Computed values

Task: estimate the HSE06 result for Ba2SrSi6 [R-3] (remark: doubtful: it includes the strain energy of another functional's geometry).
Answer: energy of mixing ΔE_mix (reference states: BaSi2 and SrSi2, both in space group P-3m1) 3.273 meV/atom